First-principles data

Calculations on NaCs2AsBr6 (Fm-3m) with DFT-r2SCAN yield a theoretical direct gap Eg,dir of 2.965 eV.